Computed values

crystal; symmetry; system; functional; remark; result
c-diindium trioxide; -; Al_In-Mg_In complex, charge 0, spin 1/2, on the In site with 6 O at a mean 2.18 Å and the In site with 6 O at a mean 2.19 Å, about C1 symmetry, nucleus: Al with 6 O at 1.92 to 2.02 Å, part of the defect, 1.97 Å from the atom with the most spin; r²SCAN on HSE06 geometries; "a lower, rearranged state exists; the isotropic part lacks core polarization"; "isotropic ²⁷Al HFCC -20.5 MHz; axial part b of the aluminum-27 hyperfine interaction (A∥ = A_iso + 2b) 0.62 MHz"
OH(ads) on F-precovered Ir(211) with an F areal density of 14.6 × 10^14 cm⁻²; -; slab cell with a surface area of 1.09 nm²; RPBE//rev-vdW-DF2; "the same calculation in rev-vdW-DF2 missed its lab check on clean surfaces; the layer rearranges into a higher form than its reference, and a lower one may exist; the layer has a lower arrangement that the search missed"; "formation energy relative to H2O(g) and H2(g) 1.06 eV; adsorption energy penalty vs. the clean surface (positive = weaker binding) 1.36 eV"
amorphous oxide with a metal composition of In:Ga:Zn = 3:1:2; -; "O atom (bonded to 3 In and 1 Ga; 3.61 Å from the defect) at interstitial H (charge -1; as a hydroxyl; nearest metals In at 2.5 Å, In at 2.6 Å, Zn at 2.6 Å, Zn at 2.7 Å and Zn at 2.7 Å)"; r2SCAN; "not checked against measurements; a learned potential made the glass; metals trap two of the electrons, and in HSE06 such forms are almost never as stable as charge +1; includes a lasting rearrangement of the glass; without the cell's charged background, about 0.2 eV higher per unit of positive charge; with the core hole its sign may differ"; "O 1s binding energy shift in the initial-state approximation, relative to the O mean in the pristine film -0.50 eV; initial-state oxygen 1s core-electron binding energy minus that of the same atom without the defect -0.12 eV"
single F atom on a freestanding 1H-WS2 monolayer with one S vacancy in the top surface; -; resting site of an atom coming from above; HSE06-D3(BJ) on r²SCAN+rVV10 geometries; -; "net spin moment 1 Bohr magnetons; computed Γ-point band gap (80-atom sheet supercell) 1.50 eV"
zinc-blende gallium monoarsenide; -; Cu_Ga-H_i complex, charge -1, atom: Cu with 1 H at 1.72 Å and 3 As at 2.32 Å, part of the defect; PBEsol ΔSCF on r²SCAN geometries; "such values missed their lab check, which had only other elements; one k-point can split like atoms by about 0.3 eV"; Cu 2p binding energy minus that of copper substituting for gallium in charge state -2 0.57 eV
reaction SiH3Cl* → SiH3* + Cl* on Si-terminated IrSi(011) (axes b < a < c) precovered with 8.9 Cl per nm²; -; slab cell with a surface area of 1.57 nm²; RPBE//rev-vdW-DF2; not checked against measurements; reaction energy E_rxn, non-interacting separate adsorbates 0.64 eV
shorted capacitor of wurtzite Al0.67Sc0.33N (0001) on Pt(111) and under Hf-ended HfN(111); -; 8 cation planes thick, ordered alloy with zigzag chains of the rarer cation, fcc Pt and rock-salt HfN strained to fit the film, abrupt single-domain model, polarized away from the top interface, planes counted from the interface that the polarization points away from; r²SCAN+rVV10; not checked against measurements; "N(E_F) in cation plane 1 0.053 per eV per cation; N(E_F) in cation plane 2 0.0043 per eV per cation; N(E_F) in cation plane 3 0.00054 per eV per cation; N(E_F) in cation plane 4 7.4e-05 per eV per cation; N(E_F) in cation plane 5 0.00026 per eV per cation; N(E_F) in cation plane 6 0.00067 per eV per cation"
homogeneous gas reaction in which SiF4 and SiCl4 swap ligands to yield SiClF3 and SiCl3F; -; -; ωB97X-D3(BJ); -; "Δ_rS(298 K, 1 bar) 23.8 J/(mol K); reaction zero-point energy change ΔE_ZPE -0.2 kJ/mol"
Ge(001) 2×1 surface without co-adsorbates; -; "reaction AsH* → As* + H* (decomposition of an adsorbed fragment; the group's H moves to a surface Ge atom that is three or more bonds from its site) bridging neighbouring atoms of two dimers in one row (Ge and Ge), in-plane supercell area 2.56 nm²"; r²SCAN+rVV10; "not checked against measurements; other bonds change too; the surface rearranged as it relaxed"; reaction energy -0.37 eV
h-boron nitride; -; Mg_B-Si_B complex, q = +1, S = 1/2, approximately C1 symmetry, experimental lattice; DD-PBE0 on HSE06 geometries; -; "total net spin on boron atoms 0.02 electrons; total net spin on magnesium atoms 0.00 electrons; total net spin on nitrogen atoms 0.97 electrons; total net spin on silicon atoms 0.01 electrons"
cubic molybdenum; Im-3m; substitutional-interstitial Cu-B pair (Cu on the Mo site), supercell, N_sites = 108; RPBE on rescaled r²SCAN geometries; "not checked against measurements; the interaction reaches far, so further shells and periodic images may matter; only an order of magnitude, with no vibrational entropy"; "log10 of the equilibrium association constant K = [XY]/([X][Y]) in dilute solution at 100 °C (pair and free-solute concentrations per host atom) 11.9; log10 of the equilibrium association constant K = [XY]/([X][Y]) in dilute solution at 400 °C (pair and free-solute concentrations per host atom) 6.7"
bare InP(110) surface; -; neutral N atom on P's site, in-plane supercell area 1.47 nm²; r²SCAN+rVV10; this method missed its lab check; "surface segregation energy from the 6th atomic layer, negative if favorable 0.05 eV; ΔE_seg(L6→L2), negative for favourable segregation -0.18 eV; segregation energy from the sixth atomic layer to the third atomic layer, negative if favourable 0.09 eV; fourth-layer segregation energy, referenced to the sixth layer, negative if favourable -0.02 eV"